| Formula | Symmetry | System | Method | Result |
|---|---|---|---|---|
| orthorhombic Cu1 S1 Se1 V1 | Pmm2, no. 25 | (001) plane strained biaxially by +1% | LAK | density of states within about 0.2 eV of the Fermi level 0.172 states/eV per atom; mean Fermi velocity 2.972 10⁵ m/s; spin polarisation near the Fermi level 100 %; largest spin moment on one atom 2.001 μB |
| orthorhombic ordered Zr0.5Ti0.5WSi2 | Pmm2, no. 25 | - | LAK | density of states within about 0.2 eV of the Fermi level 0.403 states/eV per atom |
| tetragonal Mo1 Ni1 | P4/mmm, no. 123 | - | rSCAN | density of states within about 0.2 eV of the Fermi level 0.982 states/eV per atom; mean Fermi velocity 4.125 10⁵ m/s |
| tetragonal Ir1 Sc1 Si3 | I4mm, no. 107 | - | PBE | density of states within about 0.2 eV of the Fermi level 0.307 states/eV per atom; shear modulus (Hill average) 39.26 GPa; Young's modulus (Hill average) 107.0 GPa; elastic constant C11 172.2 GPa; elastic constant C12 92.71 GPa; elastic constant C13 105.1 GPa |
| cubic Pd1 Pt1 Si1 | F-43m, no. 216 | - | PBE | density of states within about 0.2 eV of the Fermi level 0.578 states/eV per atom; mean Fermi velocity 7.368 10⁵ m/s |
| hexagonal Mo1 N2 Ta1 | P-6m2, no. 187 | at a pressure of 6 GPa | r2SCAN | density of states within about 0.2 eV of the Fermi level 0.448 states/eV per atom; mean Fermi velocity 4.809 10⁵ m/s |
| trigonal Li1 Se6 Ti3 | P-3m1, no. 164 | (0001) plane strained biaxially by -1.2% | SCAN | density of states within about 0.2 eV of the Fermi level 0.369 states/eV per atom |
| LiFe2CuO6 | R32 | on the lattice of LiOs2CuO6 | PBE | density of states within about 0.2 eV of the Fermi level 0.550 states/eV per atom; largest spin moment on one atom 2.559 μB |